Simulation summary

We ran PBEsol on Li₂SeO₄ (space group Cmcm) and found that its hole eff. mass (directional harmonic avg.) is 2.304 m_0, its Hill-averaged shear modulus G_H is 25.52 GPa, its VRH-averaged elastic modulus E is 66.20 GPa, its Poisson's ratio (Voigt–Reuss–Hill average) is 0.297 and its speed of sound (longitudinal, polycrystalline) is 5.079 km/s.

We ran RPBE on GaPSe₄ (space group I4̄) (biaxial ε_∥ = -3.6%, (001) plane) and found that its hole eff. mass (directional harmonic avg.) is 0.836 m_0, its E_strain is 4.429 meV/atom and its average in-plane stress (tensile positive) is -0.603 GPa.

When Cd2SnSiN4 (space group Pc) (+4.5% shear strain between [010] and [001]) is calculated with PBE, the hole eff. mass (directional harmonic avg.) is 0.404 m_0, the E_strain is 6.267 meV/atom and the shear stress is 3.173 GPa.

We ran PBEsol on LiInO₂ (space group R3̄m) (remark: doubtful) and found that its hole eff. mass (directional harmonic avg.) is 1.089 m_0.

When W3MoSe8 (space group Imm2) is calculated with PBE+D3(BJ), the hole eff. mass (directional harmonic avg.) is 0.863 m_0.

When TiSiO₄ (space group P2₁) (keeping the SiGeO₄ lattice) is calculated with rSCAN (remark: doubtful), the hole eff. mass (directional harmonic avg.) is 2.876 m_0.

We ran PBE on Li₂TaNbO₆ (space group C2) (+0.5% [010] uniaxial strain) and found that its hole eff. mass (directional harmonic avg.) is 1.545 m_0, its E_strain is 0.076 meV/atom and its uniaxial stress σ (positive in tension) is 0.776 GPa.

When Hf₂SnO₆ (space group P3̄m1) is calculated with PBE, the hole eff. mass (directional harmonic avg.) is 0.982 m_0.

We ran WC on HfSiC₂ (space group P6₃mc) and found that its hole eff. mass (directional harmonic avg.) is 0.382 m_0.

We ran rev-vdW-DF2 on AlB₃N₄ (space group Imm2) (at 3 GPa) (remark: doubtful) and found that its hole eff. mass (directional harmonic avg.) is 1.127 m_0.

When CdZnTe₂ (space group P3m1) (biaxial ε_∥ = -1%, (0001) plane) is calculated with PBE, the hole eff. mass (directional harmonic avg.) is 0.187 m_0, the E_strain is 1.712 meV/atom and the average in-plane stress (tensile positive) is -0.782 GPa.

We ran r2SCAN on NaH2N (space group I-4) (remark: doubtful) and found that its hole eff. mass (directional harmonic avg.) is 4.665 m_0.

We ran PBE+D3(BJ) on Ga₄TeSe₃ (space group P3m1) (biaxial ε_∥ = +0.8%, (0001) plane) (remark: doubtful: the gap is so narrow that the bands may be inverted) and found that its hole eff. mass (directional harmonic avg.) is 0.112 m_0.

When GeF4 (space group I4/mmm) (at 2 GPa) is calculated with r²SCAN+D3(BJ) (remark: doubtful), the hole eff. mass (directional harmonic avg.) is 2.511 m_0.

We ran PBE+D3(BJ) on Al₈Te₃Se₃S₂ (space group Pm) and found that its hole eff. mass (directional harmonic avg.) is 0.332 m_0.

When MgCdS₂ (space group R3m) ((0001) plane strained biaxially by +2%, remaining dimensions unchanged) is calculated with PBEsol, the hole eff. mass (directional harmonic avg.) is 0.450 m_0, the E_strain is 7.262 meV/atom and the average in-plane stress (tensile positive) is 2.559 GPa.

When In3AlO6 (space group R3) is calculated with PBE (remark: doubtful), the hole eff. mass (directional harmonic avg.) is 1.711 m_0.

When YTaO₄ (space group P4̄m2) is calculated with PBEsol, the hole eff. mass (directional harmonic avg.) is 1.334 m_0.

When Tl₂TeCl₆ (space group Fm3̄m) is calculated with PBE, the hole eff. mass (directional harmonic avg.) is 6.405 m_0.

When Zn₃MoN₄ (space group Pmc2₁) is calculated with r2SCAN, the hole eff. mass (directional harmonic avg.) is 1.557 m_0 and the E − E(Pmn21 ordering) is 146.6 meV/atom.

When Hf₃Sn₃N₈ (space group R3) is calculated with PBEsol (remark: doubtful), the hole eff. mass (directional harmonic avg.) is 3.279 m_0.

We ran LDA on Ga2PBr (space group P-6m2) and found that its hole eff. mass (directional harmonic avg.) is 0.815 m_0.

We ran WC on Sc3AlO6 (space group R3) (remark: doubtful) and found that its hole eff. mass (directional harmonic avg.) is 1.236 m_0.

We ran PBE+D3(BJ) on RbAgO (space group I4/mmm) (remark: doubtful) and found that its hole eff. mass (directional harmonic avg.) is 3.828 m_0.

We ran r2SCAN on HfZrGe2O8 (space group P2) (remark: doubtful) and found that its hole eff. mass (directional harmonic avg.) is 2.529 m_0.

We ran PBEsol on CsGeI2Br (space group Pmmm) (+2% biaxial strain in the (001) plane, other dimensions held) and found that its hole eff. mass (directional harmonic avg.) is 0.350 m_0, its E_strain is 4.459 meV/atom and its average in-plane stress (tensile positive) is 0.946 GPa.

When In₃AlP₂As₂ (space group Cm) is calculated with PBEsol, the hole eff. mass (directional harmonic avg.) is 0.107 m_0.

We ran PBE on Sn2Pt2S7Se (space group Cm) (-3% uniaxial strain along [010], other dimensions held) and found that its hole eff. mass (directional harmonic avg.) is 0.650 m_0, its E_strain is 6.566 meV/atom and its uniaxial stress σ (positive in tension) is -2.989 GPa.

We ran PBE+D3(BJ) on B₃Al₂As₅ (space group C2) and found that its hole eff. mass (directional harmonic avg.) is 0.234 m_0.

When Mg₃Zn₂O₅ (space group R3̄m) is calculated with PBE, the hole eff. mass (directional harmonic avg.) is 1.173 m_0.

When Sc₃InN₄ (space group Cmmm) is calculated with revPBE, the hole eff. mass (directional harmonic avg.) is 0.442 m_0.

We ran PBE on Cs₂Pb₂Cl₃Br₃ (space group Pmmm) and found that its hole eff. mass (directional harmonic avg.) is 0.165 m_0.